First-principles data

## polar orthorhombic HfO2 (space group Pca21), F on the O site next to Sc on the Hf site, charge +1, spin 1/2, on the O site with 3 Hf at a mean 2.10 Å, about C1 symmetry, nucleus: Hf with 7 O at 2.03 to 2.24 Å, 2.24 Å from the atom with the most spin
hybrid DFT (HSE06) results
remark: a lower, rearranged state exists; the electron may be partly the host's own
net spin on the atom (in its Voronoi cell): -0.012 electrons
net p spin on the atom (in its PAW sphere): -0.001 electrons
net d spin on the atom (in its PAW sphere): -0.012 electrons

## diamond cubic Si, substitutional S atom next to H in an interstitial position, charge 0, spin 1/2, about C3v symmetry, nucleus: Si with 1 S at 2.33 Å and 3 Si at 2.34 to 2.35 Å, with the most spin, mean of 3 alike
DD-PBE0 on HSE06 geometries results
remark: the cell is far too small for this state
net spin on the atom (in its Voronoi cell): 0.080 electrons

## 4H-SiC (space group P63mc), F on the C site next to a Si-on-C antisite, 4H polytype, charge 0, spin 1/2, on the quasi-cubic site of C and the quasi-cubic site of C, about C1 symmetry, nucleus: F with 1 Si at 1.62 Å, part of the defect, 2.19 Å from the atom with the most spin
PBEsol on HSE06 geometries results
net spin on the atom (in its Voronoi cell): 0.054 electrons

## HfZrO4 (space group Pc), La on Zr's site next to interstitial H, polar orthorhombic phase, Hf and Zr in alternate (001) planes, charge +1, spin 1/2, about C1 symmetry, nucleus: Hf with 7 O at 2.02 to 2.34 Å, 2.08 Å from the atom with the most spin
hybrid DFT (HSE06) results
remark: a lower, rearranged state exists
net spin on the atom (in its Voronoi cell): -0.012 electrons
net s spin on the atom (in its PAW sphere): -0.001 electrons
net p spin on the atom (in its PAW sphere): -0.001 electrons
net d spin on the atom (in its PAW sphere): -0.011 electrons